Computed values

[GGA-PBE] Al2GaAs3 (I-4m2), biaxially strained by +2% in the (001) plane (remark: without LO-TO splitting): maximum zone-center phonon frequency (no LO-TO splitting) = 361 cm^-1